DFT results

Q: What does hybrid DFT (HSE06) give for C on O's site near the interface of amorphous Al2O3 on amorphous InGaZnO4 (6.9 Å into the amorphous InGaZnO4 from interface 1) (remark: one site in one model; a metastable level; the glass itself may hold the carrier; includes a wider rearrangement of the stack; an unsure charge correction; this method missed its lab check)?
A: The E<sub>t</sub> − E<sub>v</sub> (+5/+4), a-InGaZnO<sub>4</sub> is 1.71 eV.

Q: What does HISS give for O_i at the a-SiO<sub>2</sub>/a-InGaZnO<sub>4</sub> interface (model no. 2) (0.4 Å from interface 2 in a-SiO<sub>2</sub>, bonded to 2 O for q = +2 and to 1 Si + 2 Zn for q = -2) (remark: one site in one model; includes a wider rearrangement of the stack; the defect moves or rebonds away from this site; not converged with the cell's size; the same calculation in HSE06 missed its lab check)?
A: The E<sub>t</sub> − E<sub>v</sub> (-1/-2), a-InGaZnO<sub>4</sub> is 2.33 eV.